compound  space group  system  theory  result
SnSiO4  Cmmm  -0.5% biaxial strain in the (001) plane  PW91  elastic strain energy 0.646 meV atom⁻¹; average in-plane normal stress (+ tensile, − compressive) -1.976 GPa
ordered ScGa0.5Al0.5O3  Cm, No. 8  +1.5% uniaxial strain along [100]  SevenNet-0 (machine-learned potential)  elastic strain energy 1.065 meV atom⁻¹; uniaxial normal stress (compression negative) 2.016 GPa
ordered Ga0.25In0.75N  Pm, No. 6  +1% biaxial strain in the (001) plane  DFT-PBE  elastic strain energy 2.010 meV atom⁻¹; average in-plane normal stress (+ tensile, − compressive) 2.244 GPa
cristobalite-type BAsO4  -  -3% biaxial strain in the (001) plane  PET-OMat-S (machine-learned potential)  elastic strain energy 5.048 meV atom⁻¹; average in-plane normal stress (+ tensile, − compressive) -2.423 GPa
LaRh3Ga2  P6/mmm, No. 191  -1% biaxial strain in the (0001) plane  MACE-MPA-0 (machine-learned potential)  elastic strain energy 2.586 meV atom⁻¹; average in-plane normal stress (+ tensile, − compressive) -2.363 GPa
4H-Ge  P63/mmc  -4.5% biaxial strain in the (0001) plane, other dimensions held  DFT-PBEsol  elastic strain energy 56.26 meV atom⁻¹; average in-plane normal stress (+ tensile, − compressive) -9.667 GPa
ScAl3C3  P63/mmc  +1.5% biaxial strain in the (0001) plane  DFT-r2SCAN  elastic strain energy 7.295 meV atom⁻¹; average in-plane normal stress (+ tensile, − compressive) 6.629 GPa
In3GaSe4  I422  -1.2% biaxial strain in the (110) plane  DFT-PBEsol  elastic strain energy 1.756 meV atom⁻¹; average in-plane normal stress (+ tensile, − compressive) -0.899 GPa